Computed values

Ni14 Pd1 Pt1 [No. 38] by HSE06 -> calculated VBM–CBM gap 0.00 eV